Computed values

PBEsol + non-self-consistent spin-orbit coupling on rescaled r2SCAN geometries predicts that a free-standing [110] NW (diameter 0.55 nm) of Ag in Fm-3m, No. 225 (4 atoms per repeat, 300 K, current along the wire) (remark: not checked against measurements) has a ballistic conductance (Fermi level shifted by -0.2 eV) of 3.00 G₀, a ballistic conductance (Fermi level shifted by -0.1 eV) of 3.00 G₀, a ballistic conductance (Fermi level shifted by +0.1 eV) of 3.00 G₀ and a ballistic conductance (Fermi level shifted by +0.2 eV) of 3.00 G₀.

r²SCAN predicts that a free-standing 0.98 nm diameter [110] nanowire of RhAl in Pm-3m (24 atoms per repeat, as Al12Rh12, 300 K, current along the wire) (remark: not checked against measurements) has a ballistic conductance (Fermi level shifted by -0.2 eV) of 5.65 G₀, a ballistic conductance (Fermi level shifted by -0.1 eV) of 7.01 G₀, a ballistic conductance (Fermi level shifted by +0.1 eV) of 5.56 G₀ and a ballistic conductance (Fermi level shifted by +0.2 eV) of 6.36 G₀.

RPBE on rescaled r2SCAN geometries predicts that a free-standing [110] NW (diameter 1.07 nm) of RhSi in P2_13, No. 198 (46 atoms per repeat, as Rh23Si23, 300 K, current along the wire) (remark: not checked against measurements) has a ballistic conductance of 1.64 G₀, a ballistic conductance per cross-sectional area of 0.139 ×10¹⁵ S/m², a ratio to the bulk's ballistic conductance per area of 1.34 and a ratio to the bulk's conductivity (at the same constant relaxation time) of 0.655.

r²SCAN predicts that a free-standing [111] NW (diameter 0.8 nm) of Rh in Fm-3m, No. 225 (24 atoms per repeat, 300 K, current along the wire) (remark: not checked against measurements; magnetic here, unlike the bulk, perhaps spuriously; very sensitive to the Fermi level) has a ballistic conductance (Fermi level shifted by -0.2 eV) of 5.63 G₀, a ballistic conductance (Fermi level shifted by -0.1 eV) of 5.71 G₀, a ballistic conductance (Fermi level shifted by +0.1 eV) of 3.76 G₀ and a ballistic conductance (Fermi level shifted by +0.2 eV) of 5.04 G₀.

PBEsol on rescaled r2SCAN geometries predicts that a free-standing 0.99 nm diameter [0001] nanowire of Ru in P63/mmc (24 atoms per repeat, 300 K, current along the wire) (remark: not checked against measurements; functionals differ widely on its moments) has a ballistic conductance (Fermi level shifted by -0.2 eV) of 11.7 G₀, a ballistic conductance (Fermi level shifted by -0.1 eV) of 9.49 G₀, a ballistic conductance (Fermi level shifted by +0.1 eV) of 12.6 G₀ and a ballistic conductance (Fermi level shifted by +0.2 eV) of 13.5 G₀.

r²SCAN predicts that a free-standing [111] NW (diameter 0.75 nm) of CoSi in P2_13, No. 198 (32 atoms per repeat, as Co16Si16, 300 K, current along the wire) (remark: not checked against measurements; partly reconstructed from the ideal cut; a lower magnetic state may have been missed; magnetic here, unlike the bulk, perhaps spuriously) has a ballistic conductance (Fermi level shifted by -0.2 eV) of 1.15 G₀, a ballistic conductance (Fermi level shifted by -0.1 eV) of 0.834 G₀, a ballistic conductance (Fermi level shifted by +0.1 eV) of 0.671 G₀ and a ballistic conductance (Fermi level shifted by +0.2 eV) of 1.43 G₀.

RPBE on rescaled r2SCAN geometries gives a free-standing [110] NW (diameter 0.6 nm) of W in Im-3m, No. 229 (8 atoms per repeat, 300 K, current along the wire) (remark: not checked against measurements) a ballistic conductance (Fermi level shifted by -0.2 eV) of 4.23 G₀, a ballistic conductance (Fermi level shifted by -0.1 eV) of 4.69 G₀, a ballistic conductance (Fermi level shifted by +0.1 eV) of 2.57 G₀ and a ballistic conductance (Fermi level shifted by +0.2 eV) of 2.47 G₀.

RPBE on rescaled r2SCAN geometries predicts that a free-standing [100] NW (diameter 1.58 nm) of PtAl in P2_13, No. 198 (66 atoms per repeat, as Al33Pt33, 300 K, current along the wire) (remark: not checked against measurements; the k-mesh may miscount a channel) has a ballistic conductance of 5.02 G₀, a ballistic conductance per cross-sectional area of 0.193 ×10¹⁵ S/m², a ratio to the bulk's ballistic conductance per area of 0.833 and a ratio to the bulk's conductivity (at the same constant relaxation time) of 0.490.

RPBE on rescaled r2SCAN geometries predicts that a free-standing [0001] NW (diameter 0.48 nm) of MoP in P-6m2, No. 187 (4 atoms per repeat, as Mo2P2, 300 K, current along the wire) (remark: not checked against measurements; partly reconstructed from the ideal cut; gapped, so only thermal carriers conduct and the value is very unsure) has a ballistic conductance of 0.0023 G₀, a ballistic conductance per cross-sectional area of 0.0010 ×10¹⁵ S/m², a ratio to the bulk's ballistic conductance per area of 0.0013 and a ratio to the bulk's conductivity (at the same constant relaxation time) of 0.0004.

RPBE on rescaled r2SCAN geometries predicts that a free-standing 1.07 nm diameter [111] nanowire of NiAl in Pm-3m (38 atoms per repeat, as Al19Ni19, 300 K, current along the wire) (remark: not checked against measurements) has a ballistic conductance (Fermi level shifted by -0.2 eV) of 9.38 G₀, a ballistic conductance (Fermi level shifted by -0.1 eV) of 11.4 G₀, a ballistic conductance (Fermi level shifted by +0.1 eV) of 9.84 G₀ and a ballistic conductance (Fermi level shifted by +0.2 eV) of 12.5 G₀.

PBEsol + non-self-consistent spin-orbit coupling on rescaled r2SCAN geometries predicts that a free-standing [100] NW (diameter 0.83 nm) of IrAl in Pm-3m, No. 221 (12 atoms per repeat, as Al6Ir6, 300 K, current along the wire) (remark: not checked against measurements) has a ballistic conductance of 6.00 G₀, a ballistic conductance per cross-sectional area of 0.866 ×10¹⁵ S/m², a ratio to the bulk's ballistic conductance per area of 2.66 and a ratio to the bulk's conductivity (at the same constant relaxation time) of 2.13.

r²SCAN gives a free-standing [110] NW (diameter 1.2 nm) of RuAl in Pm-3m, No. 221 (36 atoms per repeat, as Al18Ru18, 300 K, current along the wire) (remark: not checked against measurements; magnetic here, unlike the bulk, perhaps spuriously; functionals differ widely on its moments) a ballistic conductance of 5.26 G₀, a ballistic conductance per cross-sectional area of 0.360 ×10¹⁵ S/m², a ratio to the bulk's ballistic conductance per area of 0.264, a ratio to the bulk's conductivity (at the same constant relaxation time) of 0.145 and a share of the ballistic conductance in the majority spin channel of 41 %.

PBEsol + non-self-consistent spin-orbit coupling on rescaled r2SCAN geometries predicts that a free-standing [100] NW (diameter 0.65 nm) of Ta in Im-3m, No. 229 (6 atoms per repeat, 300 K, current along the wire) (remark: not checked against measurements) has a ballistic conductance (Fermi level shifted by -0.2 eV) of 6.39 G₀, a ballistic conductance (Fermi level shifted by -0.1 eV) of 6.95 G₀, a ballistic conductance (Fermi level shifted by +0.1 eV) of 6.99 G₀ and a ballistic conductance (Fermi level shifted by +0.2 eV) of 7.50 G₀.

RPBE on rescaled r2SCAN geometries predicts that a free-standing [100] NW (diameter 0.55 nm) of Al in Fm-3m, No. 225 (6 atoms per repeat, 300 K, current along the wire) (remark: not checked against measurements; partly reconstructed from the ideal cut) has a ballistic conductance of 5.04 G₀, a ballistic conductance per cross-sectional area of 1.58 ×10¹⁵ S/m², a ratio to the bulk's ballistic conductance per area of 1.03 and a ratio to the bulk's conductivity (at the same constant relaxation time) of 0.969.

PBEsol on rescaled r2SCAN geometries gives a free-standing [110] NW (diameter 0.6 nm) of Mo in Im-3m, No. 229 (8 atoms per repeat, 300 K, current along the wire) (remark: not checked against measurements; functionals differ widely on its moments; the k-mesh may miscount a channel) a ballistic conductance (Fermi level shifted by -0.2 eV) of 3.90 G₀, a ballistic conductance (Fermi level shifted by -0.1 eV) of 4.06 G₀, a ballistic conductance (Fermi level shifted by +0.1 eV) of 2.83 G₀ and a ballistic conductance (Fermi level shifted by +0.2 eV) of 1.56 G₀.

PBEsol on rescaled r2SCAN geometries predicts that a free-standing 1.68 nm diameter [100] nanowire of Cu in Fm-3m (69 atoms per repeat, 300 K, current along the wire) (remark: not checked against measurements; the k-mesh may miscount a channel) has a ballistic conductance of 26.9 G₀, a ballistic conductance per cross-sectional area of 0.953 ×10¹⁵ S/m², a ratio to the bulk's ballistic conductance per area of 0.853 and a ratio to the bulk's conductivity (at the same constant relaxation time) of 0.673.